Computed values

1. Ti3CoPd2Ge3 (Amm2), -0.5% biaxial strain in the (001) plane: PET-OMat-S (machine-learned potential) energy relative to the unstrained cell 0.530 meV/atom, mean in-plane stress, positive in tension -1.099 GPa
2. Co8 Pt1 Rh1 (P4/m), (001)-plane biaxial strain: +2%: DFT (r2SCAN) (remark: doubtful) energy relative to the unstrained cell 4.234 meV/atom